Calculated properties

Calculations on a Mg-on-Ga substitution complexed with a N-on-O substitution in β-gallium oxide (charge +3, spin 1/2, on the O site with 3 Ga at a mean 1.91 Å and the Ga site with 6 O at a mean 2.00 Å, about C1 symmetry, nucleus: Ga with 3 O at 1.78 to 1.81 Å and 1 N at 2.17 Å, 2.17 Å from the atom with the most spin) with PBEsol on HSE06 geometries (remark: the isotropic part lacks core polarization) yield a Fermi contact term for ⁶⁹Ga of -16.8 MHz and an axial hyperfine coupling constant b of ⁶⁹Ga (with A∥ = a + 2b) of 3.91 MHz.